First-principles data

formula	space group	system	theory	remark	result	lab value
monoclinic Sn$_{2}$GeSiO$_{8}$	C2	-	LAK	doubtful: it includes the strain energy of another functional's geometry	formation energy -2.00 eV per atom	-
trigonal SiGe$_{11}$	P3m1	antimony on the silicon site (SbSi), 1-in-4 replacement	GGA-PBE	doubtful	substitution energy 0.39 eV	-
tetragonal Ti$_{2}$AlCu	P4/mmm	neutral interstitial nitrogen (N$_{\mathrm{i}}$), periodic cell with 32 atoms	GGA-PBEsol	-	largest shift of a host atom 0.100 Å	-
hexagonal TaNbC$_{2}$ (11$\bar{2}$0)	P$\bar{6}$m2	t$_{film}$ = 4.5 Å	GGA-PBE	doubtful: it includes the strain energy of another functional's geometry	surface energy 2.71 J/m²	-
monoclinic Hf$_{2}$ZrTi$_{2}$N$_{5}$	C2/m	neutral hafnium antisite on the titanium site (HfTi), periodic cell with 30 atoms	AM05	-	density of states within about 0.4 eV of the Fermi level 0.372 states/eV per atom	-
zinc-blende hafnium monocarbide (110)	-	t$_{film}$ = 7.1 Å	GGA-PBEsol	-	ionization energy 3.39 eV	-
monoclinic In$_{2}$HfSiO$_{7}$	Cm	-	r²SCAN	-	volume 13.5 Å³ per atom	-
NbW$_{2}$S$_{3}$Se$_{3}$	-	neutral vacant selenium site (VSe) (next to 3 W) in a sheet, 27-atom cell, chemical potentials of the pure elements	PET-OMat-S (machine-learned potential)	-	formation energy 3.08 eV	-
4H-elemental silver (0001)	-	t$_{film}$ = 4.7 Å	LDA	-	surface energy 1.17 J/m²	Ag (Fm-3m): mean surface energy = 1.14 J/m²
orthorhombic tin (100)	Imma	t$_{film}$ = 11.5 Å	GGA-PBE	doubtful: the k-mesh, or the interpolation on it, may be too coarse	density of states within about 0.2 eV of the Fermi level 0.455 states/eV per atom	-
orthorhombic zirconium germanate (010)	Cmmm	t$_{film}$ = 16.9 Å	r²SCAN	-	surface energy 1.29 J/m²	-
ThPb	-	(11$\bar{2}$0) surface slab, approx. thickness 9 Å, In instead of the outermost Pb	r²SCAN	-	density of states within about 0.2 eV of the Fermi level 1.036 states/eV per atom	-
tetragonal InGa$_{2}$As$_{3}$ (100)	I$\bar{4}$m2	t$_{film}$ = 6.2 Å	r²SCAN	-	electron affinity 4.64 eV	-
rhombohedral HfTi$_{3}$N$_{4}$	R$\bar{3}$m	zirconium on the hafnium site (ZrHf), 1-in-4 replacement	r²SCAN	-	density of states within about 0.4 eV of the Fermi level 0.373 states/eV per atom	-
HfGe2	Cmcm	neutral B interstitial, 30-atom cell, Hf-rich	TPSS	doubtful: it includes the strain energy of another functional's geometry	formation energy 2.66 eV	-
monoclinic Hf$_{6}$ZrN$_{7}$	C2/m	carbon on the nitrogen site (CN) (site 2 of 4), 14.3% C doping	GGA-PBE	-	density of states within about 0.4 eV of the Fermi level 0.281 states/eV per atom	-